Computed values

At the non-SCC DFTB (tight binding) level, SiO2 in I4_1/amd, No. 141 shows an energy relative to the C2 structure of 286.2 meV/atom.
According to GFN1-xTB (tight binding), 4H-SiC (initially P63mc) has an energy relative to the C2 structure of -505.1 meV/atom.